Simulation summary

| formula | system | method | remark | binding energy (positive if bound) relative to interstitial H 5.0 Å into the amorphous SiO2 (Fermi level at the VBM of amorphous InGaZnO4) [eV] | binding energy (positive if bound) relative to interstitial H 5.0 Å into the amorphous SiO2 (Fermi level at the CBM of amorphous InGaZnO4) [eV] |
|---|---|---|---|---|---|
| oxygen vacancy with incorporated hydrogen near the interface of amorphous SiO$_{2}$ on amorphous InGaZnO$_{4}$, model 2 | 0.5 Å into the amorphous InGaZnO4 from interface 1 | DFT (r2SCAN) | one site in one model; includes a wider rearrangement of the stack; a lower structure may be missing; the passivant doesn't stay bonded at the defect; not checked against measurements | 0.68 | 0.68 |